MgScHfFe (P4mm), (110) surface plane, 6.5-Å-thick slab
functional: WC
remark: doubtful
electronic density of states near the Fermi level (within about 0.2 eV): 0.892 states/eV per atom

Sc2SbS (R3m), (11-20) surface plane, 5.6-Å-thick slab
functional: hybrid DFT (HSE06)
electronic density of states near the Fermi level (within about 0.2 eV): 0.495 states/eV per atom